[r2SCAN+rVV10] amorphous Si52N56H16 (a model of Si-rich SiN:H at 13 at.% H concentration), reaction Si-H + H2 → Si-H + H2 of one molecule with one Si-H bond, at one 1.49 Å bond picked as typical, with the attacked Si bonded to 1 H, 1 N and 2 Si, and the leaving H to 1 Si, in the product (remark: the glass is a bond-switching model): q_Bader(attacked Si) = 1.42 e, Bader charge on the attacking H atom of the molecule = -0.66 e
[r2SCAN+rVV10] hydrogenated a-Si containing 10 atomic percent hydrogen (represented by H12Si108), reaction Si-Si + HBr → Si-Br + H-Si of one molecule with one Si-Si bond, at one 2.31 Å bond picked as typical, with the attacked Si bonded to 4 Si, and the leaving Si to 4 Si at angles of 100°, 103° and 109° to the bond, before the molecule comes (remark: a learned potential made the glass): q_Bader(attacked Si) = 0.04 e, net atomic charge of the leaving Si from Bader analysis = 0.01 e
[r2SCAN+rVV10] amorphous SiO2 of ordinary density, built by bond switching, reaction Si-O + HBr → Si-Br + H-O of one molecule with one Si-O bond, at one 1.64 Å bond picked for a low transition state, with the attacked Si bonded to 4 O, and the leaving O to 2 Si at an angle of 113° to the bond, with the molecule beside it, before it reacts (remark: the glass is a bond-switching model): q_Bader(attacked Si) = 3.25 e, net atomic charge of the leaving O from Bader analysis = -1.64 e, Bader charge of the molecule-derived Br = -0.16 e, atoms-in-molecules (AIM) net charge of the transferred hydrogen = 0.17 e
[r2SCAN+rVV10] hydrogenated a-SiCN containing 21 atom % H (Si46N32C26H28 supercell), reaction Si-H + H2 → Si-H + H2 of one molecule with one Si-H bond, at one 1.49 Å bond picked as typical, with the attacked Si bonded to 1 H, 2 N and 1 C, and the leaving H to 1 Si, before the molecule comes (remark: the glass is a bond-switching model): q_Bader(attacked Si) = 2.90 e, net atomic charge of the leaving H from Bader analysis = -0.67 e
[r2SCAN+rVV10] amorphous SiO2 (OH/Si = 1/6, modeled as Si36O75H6), reaction Si-O + H2S → Si-SH + H-O of one molecule with one Si-O bond, with the molecule sitting beside a single 1.61 Å bond picked because its product lies low, unreacted, with 4 O on the attacked Si and 2 Si on the leaving O at 141° to the bond (remark: the glass is a bond-switching model): q_Bader(attacked Si) = 3.27 e, net atomic charge of the leaving O from Bader analysis = -1.64 e, Bader charge of the molecule-derived S = 0.04 e, atoms-in-molecules (AIM) net charge of the transferred hydrogen = 0.02 e
[r2SCAN+rVV10] organosilicate glass (SiCOH) with one methyl group to three Si (modelled as Si30C10O55H30), reaction Si-CH3 + HBr → Si-Br + CH4 of one molecule with one Si-CH3 bond, at one 1.83 Å bond picked as typical, with the attacked Si bonded to 3 O and 1 C, and the leaving C to 3 H and 1 Si at angles of 109°, 111° and 112° to the bond, at the transition state (remark: the glass is a bond-switching model): q_Bader(attacked Si) = 3.17 e, net atomic charge of the leaving C from Bader analysis = -0.41 e, Bader charge of the molecule-derived Br = -0.62 e, atoms-in-molecules (AIM) net charge of the transferred hydrogen = 0.03 e
[r2SCAN+rVV10] amorphous CaMgSi2O6, reaction Si-O + NH3 → Si-NH2 + H-O of one molecule with one Si-O bond, at one 1.7 Å bond picked for a low transition state, with the attacked Si bonded to 5 O, and the leaving O to 2 Si at an angle of 126° to the bond, before the molecule comes (remark: a learned potential made the glass): q_Bader(attacked Si) = 3.25 e, net atomic charge of the leaving O from Bader analysis = -1.63 e
[r2SCAN+rVV10] SiOₓ (amorphous, x = 1.75, cell formula Si40O70), reaction Si-O + HBr → Si-Br + H-O of one molecule with one Si-O bond, at one 1.63 Å bond picked for a low transition state, with the attacked Si bonded to 3 O and 1 Si, and the leaving O to 2 Si at an angle of 129° to the bond, at the transition state (remark: the glass is a bond-switching model; the highest of 2 saddles): q_Bader(attacked Si) = 2.38 e, net atomic charge of the leaving O from Bader analysis = -1.53 e, Bader charge of the molecule-derived Br = -0.67 e, atoms-in-molecules (AIM) net charge of the transferred hydrogen = 0.68 e
[r2SCAN+rVV10] a-SiOCN (11 at.% H, Si40O40N18C10H14 supercell), reaction Si-O + CH3OH → Si-OCH3 + H-O of one molecule with one Si-O bond, at the TS for a typical Si–O bond with length 1.62 Å and Si–O–Si angle 130°, attacked Si having 2 O and 2 N neighbors, leaving O having 2 Si (remark: the glass is a bond-switching model): q_Bader(attacked Si) = 3.16 e, net atomic charge of the leaving O from Bader analysis = -1.51 e, Bader charge of the molecule-derived O = -1.36 e, atoms-in-molecules (AIM) net charge of the transferred hydrogen = 0.65 e